Computed values

Compound, Space group, Method, Remark, net magnetic moment μ [μ_B/atom]
Os2ReO6, P42/mnm, r²SCAN, -, 0.0
LiV(PO4)F2, No. 2, r2SCAN+U, the magnetic order is undecided, 0.1
RbZrS2, No. 166, r2SCAN+rVV10, -, 0.0
Li3TiCl6, No. 129, r²SCAN, -, 0.0